crystal & space group & theory & theoretical energy gap [eV] \\
\hline
Mg$_{5}$VO$_{6}$ & C2/m & DFT-PBEsol & 0.7 \\